Calculated properties

[RPBE//rev-vdW-DF2] reaction Ru(Cp)* + O* → Ru* + cyclo[CH(O)CHCHCHCH]* on Ru(10-15) (remark: the saddle is only one stage's, and another may be higher; the barrier may be far too high, as the path may not begin at the reactant's lowest pose; DFT didn't follow the whole path): transition-state energy relative to the separately adsorbed reactants = 2.43 eV
[r2SCAN+rVV10//rev-vdW-DF2] the reaction CH3CCCCH* + O* → CH2CCCCH* + OH* on Mo(110) (remark: the same calculation in rev-vdW-DF2 missed its lab check): transition-state energy relative to the separately adsorbed reactants = 1.65 eV
[optB88-vdW//rev-vdW-DF2] reaction cod* + O* → cyclo[CH2CH2CHCHCH2CHCHCH]* + OH* on Rh(211), cod: 1,5-cyclooctadiene (remark: the same calculation in rev-vdW-DF2 missed its lab check): transition-state energy relative to the separately adsorbed reactants = 1.52 eV
[RPBE//rev-vdW-DF2] reaction TiCl4* + Al* → TiCl3* + AlCl* on Al-terminated γ-TiAl(110) (remark: the saddle is only one stage's, and another may be higher; DFT didn't follow the whole path): transition-state energy relative to the separately adsorbed reactants = 0.29 eV
[RPBE//rev-vdW-DF2] elementary step Ir(CH2CHCH2)(CO)3* + O* → Ir(CH2CHCH)(CO)3* + OH* on Ir(211) (remark: the barrier may be far too high, as the path may not begin at the reactant's lowest pose; further bonds break past the saddle): transition-state energy relative to the separately adsorbed reactants = 2.20 eV
[rev-vdW-DF2] WOCl4* + SiI3* → WOCl3* + SiClI3* on tetragonal WSi2(112) (Si termination) (remark: this method missed its lab check; close to its periodic image, so may depend on the cell's size; the barrier may be far too high, as the path may not begin at the reactant's lowest pose; only an estimate, as no saddle converged; further bonds break past the saddle): transition-state energy relative to the separately adsorbed reactants = 1.06 eV
[rev-vdW-DF2] elementary step H2O* + F* → HF* + OH* on Co(0001) (remark: this method missed its lab check; the top lies below the separated reactants or products): transition-state energy relative to the separately adsorbed reactants = 0.18 eV
[r2SCAN+rVV10//rev-vdW-DF2] conversion of adsorbed AlH(CH3)2 and adsorbed TiI4 into adsorbed AlH(CH3)2I and adsorbed TiI3 on Al-terminated Al3Ti(110) (remark: the same calculation in rev-vdW-DF2 missed its lab check; may include the slab's own magnetism): transition-state energy relative to the separately adsorbed reactants = 0.15 eV
[rev-vdW-DF2] the reaction Al(N(CH3)2)2* + RhCl3* → Al(N(CH3)2)2Cl* + RhCl2* on Al/Rh-terminated RhAl(110) (remark: this method missed its lab check; the path may rise further; only an estimate, as no saddle converged): transition-state energy relative to the separately adsorbed reactants = 0.25 eV
[RPBE//rev-vdW-DF2] the reaction Sc(MeCp)3* + H* → Sc(MeCp)2* + MeCpH* on Al/Sc-terminated Al3Sc(111), MeCpH: 1-methylcyclopentadiene (remark: the saddle is only one stage's, and another may be higher; DFT didn't follow the whole path): transition-state energy relative to the separately adsorbed reactants = 1.44 eV
[RPBE//rev-vdW-DF2] conversion of adsorbed NbBr5 and adsorbed SiH3 into adsorbed NbBr4 and adsorbed SiH3Br on Si-terminated NbSi2(10-12) (remark: the surface itself rearranges; the barrier may be too low, as DFT didn't follow the whole path): transition-state energy relative to the separately adsorbed reactants = 1.11 eV